Computed values

crystal & symmetry & theory & E$_{form}$ [eV atom⁻¹] \\
\hline
CaOs$_{2}$Al$_{3}$ & P4/mmm & DFT (r2SCAN) & -0.34 \\